Ca5Au2 [C2/c], -2.4% uniaxial strain along [010] | WC | calculated bandgap: 0.00 eV
chromium platinum palladium phosphide CrPt4PdP [P4/mmm] | DFT-HSE06 | calculated bandgap: 0.00 eV
C6H9FO4 [P212121], at 6 GPa | rVV10 | calculated bandgap: 3.90 eV
intermetallic NiRh7Pd2 [C2], +1.6% (001) biaxial strain, out-of-plane dimension fixed | DFT-HSE06 | calculated bandgap: 0.00 eV